Computed values

r2SCAN+D4 predicts that monoclinic Ac2Te3Cl (P2_1/c) has a ΔH_f of -2.05 eV/atom. r²SCAN gives rhombohedral LuGaF6 (R-3) a ΔH_f of -3.62 eV/atom. r2SCAN+rVV10 predicts that trigonal tungsten disulfide (P31m) has a ΔH_f of -0.72 eV/atom. Experiment gives WS2 (C7, P63/mmc) a formation enthalpy of -259.4 kJ/mol (298.15 K). GGA-PBEsol predicts that hexagonal LuRh3B2 (P6/mmm) has a ΔH_f of -0.73 eV/atom. r2SCAN+rVV10 predicts that Li2InB2 (R-3m) has a ΔH_f of -0.18 eV/atom. r²SCAN predicts that cubic PdBiSb (P2_13) has a ΔH_f of -0.26 eV/atom. r²SCAN predicts that cubic rubidium borohydride (F-43m) has a ΔH_f of -0.43 eV/atom. In the lab, RbBH4 (face-centred cubic, Fm-3m) shows a formation enthalpy of -59 kcal/mol (298 K). r2SCAN+rVV10 gives cubic CaTe3 (Im-3m) a ΔH_f of -0.85 eV/atom. HSE06 predicts that orthorhombic NaTlPtSe2 (Cmc2_1) has a ΔH_f of -0.70 eV/atom. r²SCAN predicts that rhombohedral Li2NiRu3Si2 (R-3m) has a ΔH_f of -0.31 eV/atom. r²SCAN predicts that monoclinic KNbWO6 (Cm) has a ΔH_f of -2.56 eV/atom. r²SCAN predicts that tetragonal SrLaOs2N4 (I4/mmm) has a ΔH_f of -0.72 eV/atom. HSE06 predicts that orthorhombic RhGeAs (Pmn2_1) has a ΔH_f of -0.57 eV/atom. r²SCAN gives rhombohedral MgZn2TeO6 (R3) a ΔH_f of -1.75 eV/atom. HSE06+D3 predicts that bromargyrite (silver bromide) has a ΔH_f of -0.43 eV/atom. In the lab, it shows a formation enthalpy of -99.5 kJ/mol (cubic, 293 K). r²SCAN predicts that tetragonal Rb2NiH4 (I4/mmm) has a ΔH_f of -0.24 eV/atom.